{"compound": "Co8As", "space_group": "I4/mmm", "method": "r²SCAN", "bulk modulus K [GPa]": 158}
{"compound": "Ba₃PCl₃", "space_group": "#221", "method": "r2SCAN+rVV10", "bulk modulus K [GPa]": 33}
{"compound": "CaCo3Ti4O12", "space_group": "Im-3", "method": "r2SCAN+U", "bulk modulus K [GPa]": 221}
{"compound": "CaLaInO₂", "space_group": "#107", "method": "r²SCAN", "bulk modulus K [GPa]": 36}